compound & symmetry & case & method & remark & result \\
\hline
tellurobismuthite (Bi2Te3) & - & substitutional strontium impurity at the bismuth site, in the growth that favours it most, with chemical potentials relative to the elements of -4.04 eV for Sr and -0.67 eV for Bi & r2SCAN+rVV10 with HSE06 band edges + a hydrogenic model with r2SCAN's band mass & not checked against measurements & formation energy with Fermi level at valence band top (charge 0) 0.93 eV \\
ordered Hf0.5Zr0.5O2 & P21, no. 4 & substitutional lithium impurity at the zirconium site, an ordered alloy, in the growth that favours it most, with chemical potentials relative to the elements of -2.77 eV for Li and -9.04 eV for Zr & r2SCAN with HSE06 band edges & not checked against measurements & formation energy with Fermi level at valence band top (charge +2) 2.55 eV; formation energy with Fermi level at valence band top (charge +1) 3.36 eV; formation energy with Fermi level at valence band top (charge 0) 4.55 eV; formation energy with Fermi level at valence band top (charge -1) 5.75 eV; formation energy with Fermi level at valence band top (charge -2) 7.54 eV; formation energy with Fermi level at valence band top (charge -3) 8.88 eV \\
1T-HfS2 & P-3m1 & Cu on Hf's site, in the growth that favours it most, with chemical potentials relative to the elements of -0.41 eV for Cu and -5.1 eV for Hf & r2SCAN+rVV10 with HSE06 band edges & a lower state may be missing; not checked against measurements & formation energy with Fermi level at valence band top (charge -2) 3.67 eV; formation energy with Fermi level at valence band top (charge -3) 5.15 eV \\
ordered GeSe0.25S0.75 & P-1, no. 2 & tantalum at an interstitial site, an ordered alloy, in the growth that favours it most, with chemical potentials relative to the elements of -2.44 eV for Ta & r2SCAN+rVV10 with HSE06 band edges & a lower state may be missing; an unsure finite-size correction; not checked against measurements & formation energy with Fermi level at valence band top (charge +5) 1.99 eV \\
rhombohedral Bi2Se3 & - & substitutional iridium impurity at the bismuth site, in the growth that favours it most, with chemical potentials relative to the elements of -0.17 eV for Ir and -0.29 eV for Bi & r2SCAN+rVV10 with HSE06 band edges & not checked against measurements & formation energy with Fermi level at valence band top (charge +1) 1.06 eV; formation energy with Fermi level at valence band top (charge 0) 1.13 eV; formation energy with Fermi level in mid gap 1.13 eV \\
ordered Ga0.125Al0.875N & Cm, no. 8 & substitutional calcium impurity at the gallium site, an ordered alloy, in the growth that favours it most, with chemical potentials relative to the elements of -1.25 eV for Ca and -0.27 eV for Ga & r2SCAN with HSE06 band edges & not converged with the cell's size; not checked against measurements & formation energy with Fermi level at valence band top (charge -1) 4.98 eV; formation energy with Fermi level in mid gap 2.36 eV \\
rhombohedral AlF3 & - & substitutional cobalt impurity at the aluminum site, in the growth that favours it most, with chemical potentials relative to the elements of -3.11 eV for Co and -9.88 eV for Al & r2SCAN with HSE06 band edges & an unsure finite-size correction; not checked against measurements & formation energy with Fermi level at valence band top (charge -2) 16.48 eV \\
tetragonal BaTiO3 & P4mm, no. 99 & substitutional zinc impurity at the titanium site, in the growth that favours it most, with chemical potentials relative to the elements of -2.18 eV for Zn and -8.88 eV for Ti & r2SCAN with HSE06 band edges & the perfect host is probably unstable at 0 K; not checked against measurements & formation energy with Fermi level at valence band top (charge 0) 2.43 eV \\
α-MoO3 & - & tungsten at an interstitial site, with the pure elements as reservoirs & HSE & a lower state may be missing; a hybrid suits this metal reservoir poorly; not checked against measurements & formation energy with Fermi level at valence band top (charge 0) -0.79 eV \\
α-MoTe2 & - & sodium at an interstitial site, in the growth that favours it most, with chemical potentials relative to the elements of -1.51 eV for Na & r2SCAN+rVV10 with HSE06 band edges & a lower state may be missing; not checked against measurements & formation energy with Fermi level at valence band top (charge +1) 0.78 eV; formation energy with Fermi level in mid gap 1.38 eV \\
orthorhombic Sb2S3 & - & substitutional lithium impurity at the antimony site, on the 4c site with 6 S neighbours at a mean 2.84 Å, in the growth that favours it most, with chemical potentials relative to the elements of -2.38 eV for Li and -0.8 eV for Sb & r2SCAN+rVV10 with HSE06 band edges & a lower state may be missing; not checked against measurements & formation energy with Fermi level at valence band top (charge 0) 0.86 eV; formation energy with Fermi level at valence band top (charge -2) 1.89 eV; formation energy with Fermi level in mid gap 0.07 eV \\
zircon-type HfSiO4 & - & arsenic at an interstitial site, in the growth that favours it most, with chemical potentials relative to the elements of 0 eV for As & r2SCAN with HSE06 band edges & a lower state may be missing; an unsure finite-size correction; not checked against measurements & formation energy with Fermi level at valence band top (charge +5) -5.83 eV; formation energy with Fermi level at valence band top (charge +4) -3.86 eV; formation energy with Fermi level at valence band top (charge +3) -2.31 eV; formation energy with Fermi level at valence band top (charge -5) 37.34 eV \\
galena (PbS) & Fm-3m, no. 225 & substitutional rhenium impurity at the lead site, in the growth that favours it most, with chemical potentials relative to the elements of 0 eV for Re and -0.31 eV for Pb & r2SCAN+rVV10 with HSE06 band edges & not checked against measurements & formation energy with Fermi level at valence band top (charge +5) 1.37 eV; formation energy with Fermi level at valence band top (charge +2) 1.28 eV; formation energy with Fermi level in mid gap 2.09 eV \\
ordered Ga0.25Al0.75P & P-43m, no. 215 & substitutional cobalt impurity at the aluminum site, an ordered alloy, in the growth that favours it most, with chemical potentials relative to the elements of -0.53 eV for Co and -0.98 eV for Al & r2SCAN with HSE06 band edges & not checked against measurements & formation energy with Fermi level at valence band top (charge +2) 1.62 eV; formation energy with Fermi level at valence band top (charge +1) 1.58 eV; formation energy with Fermi level at valence band top (charge 0) 2.01 eV; formation energy with Fermi level at valence band top (charge -1) 2.73 eV; formation energy with Fermi level at valence band top (charge -2) 5.24 eV; formation energy with Fermi level in mid gap 1.58 eV \\
BiSbTe3 & P2/m, no. 10 & substitutional gadolinium impurity at the antimony site, an ordered alloy, in the growth that favours it most, with chemical potentials relative to the elements of -3.86 eV for Gd and 0 eV for Sb & r2SCAN+rVV10 with HSE06 band edges & an unsure finite-size correction; the guest's 4f shell is frozen; not checked against measurements & formation energy with Fermi level at valence band top (charge 0) 0.25 eV; formation energy with Fermi level in mid gap 0.25 eV \\
ordered ZnSe0.25S0.75 & P-43m, no. 215 & tungsten at an interstitial site, an ordered alloy, in the growth that favours it most, with chemical potentials relative to the elements of 0 eV for W & r2SCAN with HSE06 band edges & a lower state may be missing; an unsure finite-size correction; not checked against measurements & formation energy with Fermi level at valence band top (charge +4) 2.09 eV; formation energy with Fermi level at valence band top (charge +3) 1.41 eV \\